α-cristobalite SiO$_2$(101) surface with 4.9 single silanol groups per nm², band of the bend of CH bonded to two C and Ru (mixed with the C-C stretch of CH bonded to two C and Ru; wag of CH2 bonded to two C; the highest in wavenumber of 8 such; 2 modes per cell) at the reacting site after the step Ru(chd)(CO)3 → Ru(chd)(CO)2* + CO (chd = 1,3-cyclohexadiene), 1.6 nm² per periodic cell / r²SCAN+rVV10 (remark: such values missed their lab check in r2SCAN+rVV10; the product may have lower forms) / minimum harmonic wavenumber among the band's modes 1411 cm^-1 / harmonic vibrational frequency of the band's highest mode 1440 cm^-1